HfF4 + SiCl4 → HfClF3 + SiCl3F (gas-phase ligand exchange) by r2SCAN-D4//ωB97X-D3(BJ) (remark: not checked against measurements; part of the path wasn't followed, so the barrier may be higher) → Δ‡H at 298 K referenced to the separated reactants (singlet reaction path) 41.8 kJ/mol
IrCl3 + SiH(CH3)3 → IrHCl2 + SiCl(CH3)3 (gas-phase ligand exchange) by PBE0-D3(BJ)//ωB97X-D3(BJ) (remark: not checked against measurements; strong spin-orbit coupling is left out) → enthalpy change from the isolated reactants to the transition state of step 2 of 2 on the S = 1 surface at 298 K -99.3 kJ/mol
the gas-phase ligand exchange TaHI4 + AlH3 → TaH2I3 + AlH2I by r2SCAN-D4//ωB97X-D3(BJ) (remark: not checked against measurements) → enthalpy of the singlet transition state for step 2 of 2 relative to the separated reactants at 298 K -78.9 kJ/mol
the gas-phase ligand exchange Pt(CH3)2(cod) + GeH4 → PtH(CH3)(cod) + GeH3CH3, cod: 1,5-cyclooctadiene by PW6B95-D3(BJ)//ωB97X-D3(BJ) (remark: not checked against measurements) → enthalpy of the singlet transition state for step 2 of 2 relative to the separated reactants at 298 K 119.8 kJ/mol
gas-phase ligand exchange CpMo(CO)2(allyl) + GeH4 → CpMo(CO)2H + GeH3CH2CHCH2 by PW6B95-D3(BJ)//ωB97X-D3(BJ) (remark: not checked against measurements) → enthalpy of the singlet transition state for step 1 of 2 relative to the separated reactants at 298 K 147.2 kJ/mol
the gas-phase ligand exchange NiCp(NO) + Al(CH3)3 → Ni(CH3)(NO) + Al(CH3)2Cp by ωB97M-V//ωB97X-D3(BJ) (remark: not checked against measurements; spin-contaminated) → enthalpy of the singlet transition state for step 1 of 2 relative to the separated reactants at 298 K -2.5 kJ/mol
ReF6 + AlH3 → ReHF5 + AlH2F (gas-phase ligand exchange) by PW6B95-D3(BJ)//ωB97X-D3(BJ) (remark: not checked against measurements; strong spin-orbit coupling is left out) → enthalpy of TS 1 of 2 at 298 K relative to the separated reactants, doublet surface -12.6 kJ/mol
RuOF4 + SiH2Cl2 → RuOClF3 + SiH2ClF (gas-phase ligand exchange) by ωB97M-V//ωB97X-D3(BJ) (remark: not checked against measurements; DFT didn't confirm the whole path; a lower saddle may exist) → enthalpy of the singlet transition state for step 2 of 2 relative to the separated reactants at 298 K 22.4 kJ/mol